Calculated properties

Calculations on NdAlGe [No. 109] with DFT (r2SCAN) yield a density ρ of 6.06 g/cc, an energy relative to competing phases of -61 meV per atom and an electronic density of states at the Fermi level N(E_F) of 0.06 per eV per atom.